DFT results

| formula | case | method | remark | bond dissociation energy D_0 [eV] |
|---|---|---|---|---|
| gas-phase dissociation dmamp → (CH3)2NCH2C(O)CH3 + CH3 | parent molecule: 1-dimethylamino-2-methyl-2-propoxyl radical | ωB97M-V//ωB97X-D3(BJ) | not checked against measurements | 0.18 |
| Ru(CO)₂(PF₃)(g) dissociating to Ru(CO)(PF₃)(g) and CO(g) | - | ωB97M-V//ωB97X-D3(BJ) | not checked against measurements; a ground state's spin is unsure | 1.55 |
| vapor-phase elimination of atomic Cl from LaCl₂Br to give LaClBr | - | CCSD(T)//ωB97X-D3(BJ) | not checked against measurements | 5.29 |
| vapor-phase elimination of atomic Cl from HfF₃Cl to give HfF₃ | - | PBE0-D3(BJ)//ωB97X-D3(BJ) | not checked against measurements | 5.23 |
| NbS → Nb + S (gas phase) | - | PBE0-D3(BJ)//ωB97X-D3(BJ) | not checked against measurements | 5.27 |
| gas-phase dissociation MoO(Me-amd) → Mo(Me-amd) + O | Me-amd: N,N'-dimethylacetamidinato | ωB97M-V//ωB97X-D3(BJ) | not checked against measurements | 7.07 |
| the gas-phase dissociation HCOOH → HOCH + O | parent molecule: formic acid | CCSD(T)//ωB97X-D3(BJ) | not checked against measurements | 7.47 |
| the gas-phase dissociation AlH3(py) → AlH3 + pyridine | py: pyridine | PBE0-D3(BJ)//ωB97X-D3(BJ) | not checked against measurements | 1.29 |
| gas-phase dissociation MeOCH2CH2OMe → CH3OCHCH2OCH3 + H | parent molecule: 1,2-dimethoxyethane | CCSD(T)//ωB97X-D3(BJ) | not checked against measurements | 4.02 |
| vapor-phase elimination of atomic O from PdOCl to give PdCl | - | r²SCAN-D4//ωB97X-D3(BJ) | not checked against measurements | 3.25 |
| gas-phase dissociation SnMeBr → SnMe + Br | - | B2GP-PLYP-D3(BJ)//ωB97X-D3(BJ) | not checked against measurements | 3.47 |
| gas-phase dissociation i-Si4H10 → Si(SiH3)3 + H | - | CCSD(T)//ωB97X-D3(BJ) | not checked against measurements | 3.57 |
| gas-phase dissociation Mn(MeCp)(CO)2 → Mn(MeCp)(CO) + CO | - | r²SCAN-D4//ωB97X-D3(BJ) | not checked against measurements; a ground state's spin is unsure | 1.73 |
| gas-phase dissociation BMeBr → BMe + Br | - | B2GP-PLYP-D3(BJ)//ωB97X-D3(BJ) | not checked against measurements | 3.35 |
| gas-phase dissociation SiMe3(NMe2) → SiMe2(NMe2) + CH3 | - | r²SCAN-D4//ωB97X-D3(BJ) | not checked against measurements | 3.52 |
| gas-phase dissociation ZnEt(OMe) → Zn(OMe) + C2H5 | - | r²SCAN-D4//ωB97X-D3(BJ) | not checked against measurements | 2.70 |
| the gas-phase dissociation BH3(OH2) → BH2(OH2) + H | - | B2GP-PLYP-D3(BJ)//ωB97X-D3(BJ) | not checked against measurements | 4.31 |
| the gas-phase dissociation Ir(CNMe) → Ir + CNMe | CNMe: methyl isocyanide | PBE0-D3(BJ)//ωB97X-D3(BJ) | not checked against measurements | 2.84 |
| the gas-phase dissociation TaCl4(NEt2) → TaCl4 + NEt2 | - | r²SCAN-D4//ωB97X-D3(BJ) | not checked against measurements | 3.18 |
| vapor-phase elimination of atomic Br from ZnBrI to give ZnI | - | PBE0-D3(BJ)//ωB97X-D3(BJ) | not checked against measurements | 3.75 |
| gas-phase dissociation Mo(MeCp)2 → Mo(MeCp) + MeCp | - | PBE0-D3(BJ)//ωB97X-D3(BJ) | not checked against measurements | 5.36 |
| vapor-phase elimination of atomic F from SeHF to give SeH | - | r²SCAN-D4//ωB97X-D3(BJ) | not checked against measurements | 3.26 |
| gas-phase dissociation As(OEt) → As + OEt | - | r²SCAN-D4//ωB97X-D3(BJ) | not checked against measurements; a structure keeps a stray imaginary mode | 2.64 |
| gas-phase dissociation B(allyl)Cl2 → B(allyl)Cl + Cl | - | PBE0-D3(BJ)//ωB97X-D3(BJ) | not checked against measurements | 4.33 |
| vapor-phase elimination of atomic I from ZrOI to give ZrO | - | B2GP-PLYP-D3(BJ)//ωB97X-D3(BJ) | not checked against measurements; a ground state's spin is unsure | 3.51 |
| vapor-phase elimination of atomic H from BH₂(OH) to give BH(OH) | - | PBE0-D3(BJ)//ωB97X-D3(BJ) | not checked against measurements | 4.24 |
| the gas-phase dissociation ZnHBr → ZnH + Br | - | CCSD(T)//ωB97X-D3(BJ) | not checked against measurements | 4.14 |
| gas-phase dissociation Ir(acac)(CO)2 → Ir(acac)(CO) + CO | acac: acetylacetonato | r²SCAN-D4//ωB97X-D3(BJ) | not checked against measurements | 3.22 |
| the gas-phase dissociation SnH2(CF3) → SnH(CF3) + H | - | B2GP-PLYP-D3(BJ)//ωB97X-D3(BJ) | not checked against measurements | 1.78 |
| gas-phase dissociation SiMe2(SMe) → SiMe(SMe) + CH3 | - | ωB97M-V//ωB97X-D3(BJ) | not checked against measurements | 2.05 |
| vapor-phase elimination of atomic H from PbH₄ to give PbH₃ | - | PBE0-D3(BJ)//ωB97X-D3(BJ) | not checked against measurements | 2.75 |
| gas-phase dissociation GeMe3(OPh) → GeMe3 + OPh | - | B2GP-PLYP-D3(BJ)//ωB97X-D3(BJ) | not checked against measurements; spin-contaminated | 3.61 |